Simulation summary

- an adlayer of CH3 on Al-terminated Al3Ta(110), 1.4 nm² cell: rev-vdW-DF2 (remark: the surface itself rearranges; at best metastable in rev-vdW-DF2) eΦ at an adsorbate coverage of 10.0 per nm² 4.67 eV